At the rev-vdW-DF2 level, AlF(ads) on Rh(100) (1.16 nm² cell) shows a work function Φ at 0.9 nm⁻² of 5.87 eV, a Δq_Bader per adsorbate (mean, negative for electron gain) at 0.9 nm⁻² of 1.12 e, a work function Φ at 3.4 nm⁻² of 5.22 eV, a Δq_Bader per adsorbate (mean, negative for electron gain) at 3.4 nm⁻² of 1.18 e, a work function Φ at 6.9 nm⁻² of 5.21 eV and a Δq_Bader per adsorbate (mean, negative for electron gain) at 6.9 nm⁻² of 1.21 e.